compound & symmetry & theory & enthalpy of mixing ΔH$_{mix}$ from the P6222 end members ZnSe and CdSe [meV atom⁻¹] \\
\hline
Cd$_5$Se$_6$Zn & C2 & DFT-r2SCAN & 6.250 \\